1. Ti₃Co₄Ge₂Si in P3m1, trigonal: r2SCAN formation enthalpy -0.56 eV/atom
2. MnBO3 in R-3: r²SCAN+U D_calc 4.12 g/cm3
3. PbHfF₇ in P1, triclinic: r2SCAN calculated smallest direct gap 1.99 eV
4. TiMnGe in P6̄2m, hexagonal: r2SCAN largest atomic magnetic moment 3.37 μ_B, magnetization 0.66 T, absolute spin polarisation at the Fermi level 23 %, energy gain of the FM state over the most stable alternative spin configuration 59 meV per magnetic atom
5. cubic RbGeBr₃ in Pm3̄m, cubic: HSE06+D3 formation enthalpy -1.16 eV/atom
6. LiLuPtIn in F4̄3m, cubic, pair: In Lu: PET-MAD, in a cluster expansion on structures that the potential relaxed and DFT didn't (remark: or higher) order–disorder transition temperature from an MLIP-based cluster expansion 4000 K, temperature at which the structure becomes fully disordered in a cluster expansion trained on machine-learning potential energies 4000 K
7. Y₆Fe₉Co₄Sb in I4/mcm, tetragonal: r2SCAN volume 18.0 Å^3/atom
8. KBaRuH₇ in P4̄2₁m, tetragonal: PBEsol volume 13.8 Å^3/atom
9. A15 Mo₃Ga: PBE magnetic moment 0.00 μB per atom
10. CsPtSn in P4̄3m, cubic: HSE06 calculated band gap E_g 0.14 eV
11. NiRuCl₆ in P312, trigonal: r²SCAN+U D_calc 3.18 g/cm3, formation energy with respect to competing phases 2 meV per atom
12. LiIO₄ in I4₁/a, tetragonal: r2SCAN magnetic moment 0.00 μB per atom